## α-Al$_2$O$_3$ (space group R$\bar{3}$c), magnesium dopant on an aluminum site, charge -1, atom: O with 3 Al at 1.81 to 1.92 Å and 1 Mg at 1.95 Å, 1.9 Å from the defect
PBEsol ΔSCF on r2SCAN geometries results
remark: such values missed their lab check
O 1s core-level shift relative to the perfect crystal: -0.85 eV

## conversion of adsorbed NH$_3$ and adsorbed iodine into adsorbed NH$_2$ and adsorbed HI on Al/Co-terminated CoAl(110)
RPBE//rev-vdW-DF2 results
remark: not checked against measurements
Δ$_r$E for separately adsorbed species: 1.90 eV

## amorphous indium gallium zinc oxide with an atomic ratio of In:Ga:Zn = 2:2:1, O atom (neighbours Zn at 1.94 Å (which has 4 O), Ga at 1.98 Å (5 O), Ga at 2.00 Å (5 O), In at 2.36 Å (6 O)), quenched structure 4, no defects, broadening of 1 eV, energy axis shifted so the ZnO peak matches experiment
LAK with a full core hole on r2SCAN geometries results
remark: not checked against measurements; a learned potential made the glass
cross-section at the top of the only O K-edge NEXAFS peak: 1.71 Mb

## Hf$_{0.5}$Zr$_{0.5}$O$_2$ (polar orthorhombic Pca2₁) doped with Cd on 6.25% of the cation sublattice and charge-balanced by vacancies on 3.12% of O sites, cell relaxed to zero stress, single Hf$_{15}$Zr$_{15}$Cd$_2$O$_{62}$ SQS, all units switched together via the tetragonal structure
PBEsol results
remark: the same calculation in r2SCAN+rVV10 missed its lab check; real films switch at far lower fields
intrinsic coercive field from the maximum slope of the switching path, forward: 10.7 MV/cm
backward-switching intrinsic E$_c$, from the steepest gradient of the energy–polarization path: 6.0 MV/cm

## a Ga dangling bond (backed by three N) with added H near the interface of SiO2 on the polar faces of Al0.25Ga0.75N, 0.5 Å into the Al0.25Ga0.75N from interface 1, the metal face, (0001), of Al0.25Ga0.75N against SiO2
HISS results
remark: one site in one model; a lower structure may be missing; the passivant doesn't stay bonded at the defect; the defect moves or rebonds away from this site; not checked against measurements
E$_b$ vs. free H atom (E$_F$ = E$_V$ of Al$_{0.25}$Ga$_{0.75}$N, positive when bound): 4.59 eV
E$_b$ vs. free H atom (E$_F$ = E$_v$ + E$_g$/2 in Al$_{0.25}$Ga$_{0.75}$N, > 0 if bound): 2.29 eV

## antiparallel-stacked bilayer PtS$_2$ (AbC CbA), under 8 GPa of vertical compressive stress, atomic planes lettered upward, capitals mark anions
rev-vdW-DF2 results
remark: not checked against measurements; sensitive to the choice of valence shells
energy (enthalpy) with respect to AbC AcB stacking: 537.49 meV per unit cell
vertical separation between the closest atomic planes of neighboring layers: 3.049 Å

## titanium-doped wurtzite GaN (12.5% of the cation sites) with 4.17% compensating cation vacancies, zero stress, single Ga$_{40}$Ti$_6$N$_{48}$ SQS, homogeneous polarization switching via the nonpolar h-BN-like phase
HSE06 on r2SCAN+rVV10 geometries results
remark: not checked against measurements
switching barrier E$_b$: 343.5 meV per formula unit

## amorphous InGaZnO$_4$ with a low mass density of 4.75 g cm⁻³, O atom (bonded to 3 In and 1 Zn at 1.99 to 2.19 Å), quenched, defect-free, sample ID 6
LAK on r2SCAN geometries results
remark: such values missed their lab check; a learned potential made the glass
¹⁷O quadrupole coupling C_Q (eQV_zz/h): 2.61 MHz

## α-cristobalite SiO2(101) with 4.9 Si-CH3 per nm², F atom (bonded to Si of the surface) of reacted ClF3 (split into ClF (with no bond to the surface), CH3F (with CH3 from the slab, with no bond to the surface) and F (on Si)), coverage 0.61 per nm²
r2SCAN on r2SCAN+rVV10 geometries results
remark: other products may be lower
ground-state QTAIM charge of F: -0.84 e
Bader charge of F with the core hole (hole charge included): -0.03 e
Bader electrons gained by the adsorbate upon core-hole creation (overestimates the charge transfer): 0.14

## surface reaction SiI$_4$(ad) → SiI$_3$(ad) + I(ad) on the Si termination of tetragonal MoSi$_2$(112) in the presence of preadsorbed Si (7.3 atoms per nm²), periodic surface cell of 1.24 square nanometres
RPBE//rev-vdW-DF2 results
remark: the search may have missed a lower arrangement of the layer; the clean surface was searched harder than the layer; it binds differently on the clean surface; the clean surface's value is doubtful
coverage-induced shift of the transition-state energy from its clean-surface value, both relative to the gas phase: 1.05 eV

## W (space group Im-3m), O migration by the interstitial mechanism, under 1 bar of O2, as if the solution stayed dilute and no compound formed
r2SCAN+rVV10 + harmonic transition-state theory on rescaled r2SCAN geometries and vibrations results
remark: the same calculation in r2SCAN missed its lab check on diffusivities
log10 permeability in atoms/(m·s) at 100 °C: 4.5
log10 permeability in atoms/(m·s) at 400 °C: 10.4
log10 permeability in atoms/(m·s) at 800 °C: 13.1

## N on O's site in amorphous In-Zn oxide (In:Zn = 1:1), charge +1, as N bonded to an O, with O bonded to Zn at 1.95 Å, In at 2.14 Å, In at 2.54 Å, and N bonded to Zn at 1.99 Å, In at 2.15 Å, In at 2.25 Å
r2SCAN results
remark: a learned potential made the glass
R_O-N: 1.516 Å
highest harmonic frequency from a partial Hessian of the defect atoms only: 794 cm⁻¹
Bader charge of that O: -0.91 e
Bader charge of that N: -0.84 e

## S-substitutional As in freestanding ML 1T-ZrS$_2$
HSE06 results
remark: not checked against measurements
neutral-defect formation energy with μ_As from solid As and μ_S from α-S: 3.06 eV

## an O vacancy with added 2 H near the interface of amorphous Al2O3 on amorphous InGaZn4O7, 6.4 Å into the amorphous InGaZn4O7 from interface 1
HISS results
remark: one site in one model; a lower structure may be missing; the passivant doesn't stay bonded at the defect; includes a wider rearrangement of the stack; not checked against measurements
energy required to remove 2 H as free atoms, with E$_F$ at the VBM of amorphous InGaZn$_4$O$_7$: 11.38 eV
passivation energy gain relative to 2 free H atoms (positive = bound), for a midgap Fermi level in a-InGaZn$_4$O$_7$: 7.99 eV

## interstitial O$_2$ molecule in a-InGaO with In:Ga = 1:2, void-adjacent site where it sits as triplet O$_2$ in charge state 0, neither O bonded to a metal, E$_F$ at the CBM, relative to O$_2$ gas
r2SCAN results
remark: a learned potential made the glass; not checked against measurements, and a related check on crystals missed; without dispersion; one site in one model
charged-state formation energy (q = 0): 0.80 eV
charged-state formation energy (q = -1): 0.48 eV

## gas-phase reaction S(OH) → S + OH
a collision-limit estimate on CCSD(T)//PBE0-D3(BJ) results
remark: not checked against measurements
upper bound on log10(k∞/s⁻¹) at 200 °C: -18.2
upper bound on log10(k∞/s⁻¹) at 300 °C: -12.2
upper bound on log10(k∞/s⁻¹) at 400 °C: -8.0

## the reaction SiClN(C(CH3)(NCH3))(CH3)* → SiN(C(CH3)(NCH3))(CH3)* + Cl* on Si-terminated IrSi(011) (axes b < a < c)
harmonic transition-state theory on rev-vdW-DF2 results
remark: this method missed its lab check on barriers; the saddle has no imaginary mode on a rigid slab
log10(k$_f$/s⁻¹) at 200 °C: 7.0
log10(k$_f$/s⁻¹) at 300 °C: 7.9
log10(k$_f$/s⁻¹) at 400 °C: 8.5
log10 of the site-normalized backward rate constant in s⁻¹ at unit coverages, 300 °C: 7.2

## Al–ligand bond cleavage in Al(N(CH$_3$)$_2$)Br$_2$* yielding AlBr$_2$* + N(CH$_3$)$_2$* on the Al-terminated γ-TiAl (110) facet
harmonic transition-state theory on r2SCAN+rVV10//rev-vdW-DF2 results
remark: the same calculation in rev-vdW-DF2 missed its lab check on barriers; the slab's lower magnetic state isn't used
log10(k$_f$/s⁻¹) at 200 °C: 3.6
log10(k$_f$/s⁻¹) at 300 °C: 5.3
log10(k$_f$/s⁻¹) at 400 °C: 6.5
log10 of the site-normalized backward rate constant in s⁻¹ at unit coverages, 300 °C: 8.0
log10 of the reactive sticking probability at 300 °C: 0.0

## gas-phase reaction CH3CH2SH + Si(O)(OSiH3)2 → Si(OH)(OSiH3)2(SCH2CH3), second reactant: a molecular model of a silanone, which is an Si=O; surface modeled: silica
PBE0-D3(BJ)//ωB97X-D3(BJ) results
remark: not checked against measurements
Δ$_r$H(298 K): -255.0 kJ mol⁻¹

## hydroxylated m-HfO$_2$($\bar{1}$11) with terminal and bridging OH coverages of 2.3 and 2.3 nm⁻², surface O atom (bonded to Hf, and to Si of the adsorbate; 0.1 Å above the adsorbate-free surface's top heavy atom) beside reacted Si(nPr)Cl3 (split into C3H7Cl2Si (on Hf and O) and Cl (on Hf)), adsorption density 0.76 nm⁻²
HSE06 ΔSCF on r2SCAN+rVV10 geometries results
remark: its lab check passed, but had no case like this; other products may be lower
O 1s binding energy (referenced to the vacuum level of the adsorbate-free surface, calibrated to one measured line): 535.86 eV
XPS chemical shift of O 1s from the substrate component: 0.67 eV

## gas-phase ion-pair formation e⁻ + SiF3(hfac) → SiF3⁺ + hfac⁻ + e⁻, hfac: hexafluoroacetylacetonato
ωB97M-V//ωB97X-D3(BJ) results
remark: not checked against measurements
thermochemical onset at 0 K: 9.71 eV

## SiCl$_3$N(CH$_3$)$_2$* dissociation to N(CH$_3$)$_2$* + SiCl$_3$* on Mo$_5$Si$_3$(110)-Si
RPBE//rev-vdW-DF2 results
remark: only an estimate, as no saddle converged; further bonds break past the saddle; the reactant is unbound in this method, so this means little
activation energy from the adsorbed reactant: 1.05 eV

## rocksalt MgO, niobium dopant on a magnesium site, q = +3, n$_{def}$ = 1 × 10²⁰ cm⁻³, no scattering by free carriers
r2SCAN + T-matrix and Boltzmann transport results
remark: this method missed its lab check on dopants that give free carriers
κ$_L$ (300 K, defect mass perturbation only): 44.4 W m⁻¹ K⁻¹

## CH3C(C)CC(CH)CH3 adsorbed on Ru(10-11)
rev-vdW-DF2 results
smallest bond length between C of the adsorbate and Ru of the surface: 2.04 Å
r$_{max}$(C–C), adsorbate-internal bonds: 1.51 Å

## initially clean InP(110) after adsorption of 8.2 H atoms per nm², in-plane supercell area: 1.47 nm2
r2SCAN+rVV10 results
remark: from a provisional projection
initial mean ICOHP of intact P–In backbonds, surface P later bonded to 1 added H: -4.80 eV
mean ICOHP of the intact P–In back bonds after modification, for surface P bonded to 1 added H: -4.36 eV

## SiF$_2$I(ads) → SiFI(ads) + F(ads) on NiSi(010) (Ni/Si termination, b < a < c)
rev-vdW-DF2 results
silicon-fluorine distance in the activated complex (bond being broken): 2.16 Å
transition-state imaginary-mode wavenumber with immobile slab atoms, sign dropped: 77 cm⁻¹
net adsorbate charge at the transition state from Bader analysis: -0.54 e
ZPE correction to E$_a$,fwd: -0.04 eV

## amorphous indium gallium zinc oxide with an atomic ratio of In:Ga:Zn = 1:1:4, Zn atom (bonded to 4 O; 3.03 Å from the defect) (the lower in shift of 2 such) at interstitial H (charge -1; as H on metal; nearest metals Ga at 1.6 Å, Zn at 2.6 Å, Zn at 2.9 Å, Zn at 3.0 Å and Zn at 3.0 Å)
r2SCAN results
remark: not checked against measurements; a learned potential made the glass; usually not the lowest form at this charge; without the cell's charged background, about 0.2 eV higher per unit of positive charge; with the core hole its sign may differ
Zn 1s binding energy shift in the initial-state approximation, relative to the Zn mean in the pristine film: -0.06 eV
initial-state Zn 1s core-level shift (CLS) from the same atom's binding energy in the pristine structure: 0.09 eV

## beta-Si$_3$N$_4$ (space group P6$_3$/m), pair made of the hydrogen interstitial and a vacancy on the nitrogen sublattice, charge -1, spin 1/2, on the N site with 3 Si at a mean 1.74 Å, about C1 symmetry, nucleus: Si with 3 N at 1.79 to 1.82 Å, 2.79 Å from the atom with the most spin
r2SCAN on HSE06 geometries results
remark: this charge is never the stable one; the isotropic part lacks core polarization
isotropic hyperfine constant a(²⁹Si): 46.0 MHz
axial spin-dipolar term b of the ²⁹Si A-tensor (A∥ = a$_{iso}$ + 2b): -12.0 MHz

## a-Hf$_{0.5}$Zr$_{0.5}$O$_2$-coated a-SiO$_2$, O atom (bonded to 2 Si at 1.63 to 1.64 Å with an angle of 129°; 6.0 Å into the amorphous SiO2 from the interface) in a stack
HSE06 ΔSCF results
remark: atoms' shifts narrowly missed their lab check; one small model of the interface; includes this model's interface dipole
O 1s binding energy shift relative to the average inside the amorphous Hf$_{0.5}$Zr$_{0.5}$O$_2$: 1.80 eV

## aqueous-phase scission of the silicon–tin bond in SiF$_3$-SnH$_3$ (a molecular model for SiGeSn) by HF, 1 M etchant, 3 more waters treated explicitly, associative channel
ωB97M-V/SMD//B3LYP-D4 results
remark: this method missed its lab check
Gibbs free energy of the product complex relative to the separated reactants at 25 °C: -80.8 kJ mol⁻¹

## gaseous Si2H5Cl, name: chlorodisilane
binary-encounter-Bethe (BEB) theory on Hartree-Fock orbitals with an ωB97M-V threshold results
remark: not checked against measurements
Maxwell-averaged electron ionisation rate coefficient ⟨σv⟩ at T$_e$ = 2 eV: 2.2e-16 m³/s
Maxwell-averaged electron ionisation rate coefficient ⟨σv⟩ at T$_e$ = 3 eV: 2.1e-15 m³/s
Maxwell-averaged electron ionisation rate coefficient ⟨σv⟩ at T$_e$ = 5 eV: 1.5e-14 m³/s
Maxwell-averaged electron ionisation rate coefficient ⟨σv⟩ at T$_e$ = 10 eV: 8.2e-14 m³/s

## LaPdGa$_6$ (space group P4/mmm), r2SCAN-relaxed structure
PBEsol + Boltzmann transport with a constant relaxation time results
remark: the same calculation in r2SCAN missed its lab check on Hall coefficients for a constant mean free path; so anisotropic that a polycrystal's value can lie far from the mean
ordinary low-field Hall coefficient R$_H$ for B ∥ a at 295 K (negative for electrons): 4.68 ×10⁻¹⁰ m³/C
ordinary weak-field Hall coefficient at 295 K with the field along the c axis (negative for electron-like carriers): 0.045 ×10⁻¹⁰ m³/C
ordinary Hall effect (OHE) coefficient averaged over orientations at 295 K (weak field, negative for electrons): 3.13 ×10⁻¹⁰ m³/C